DFT results

Task: estimate the LAK on r2SCAN geometries result for an O atom (bonded to 2 In and 1 Zn; 1.97 Å from the defect) at interstitial H (charge -1; as a hydroxyl; nearest metals Zn at 2.3 Å, Zn at 2.6 Å, In at 2.9 Å, In at 3.0 Å and In at 3.3 Å) in low-density amorphous InGaZnO4 (5.24 g/cm³) (remark: such values missed their lab check; a learned potential made the glass; metals trap two of the electrons, and in HSE06 such forms are almost never as stable as charge +1).
Answer: ¹⁷O C_Q 2.82 MHz